Calculated properties

## Si dangling bond (backed by three O) with added SH near the interface of SiO2 on Si0.75Ge0.25(110) strained to Si, 4.3 Å from interface 2 on the amorphous SiO₂ side
r2SCAN meta-GGA results
remark: one site in one model; this method missed its lab check
S-H bond length (charge state 0): 1.345 Å
harmonic S-H stretch wavenumber (charge state 0): 2665 cm-1
anharmonic S-H stretch wavenumber (charge state 0): 2572 cm-1
harmonic S-D stretch wavenumber (charge state 0): 1913 cm-1
anharmonic S-D stretch wavenumber (charge state 0): 1865 cm-1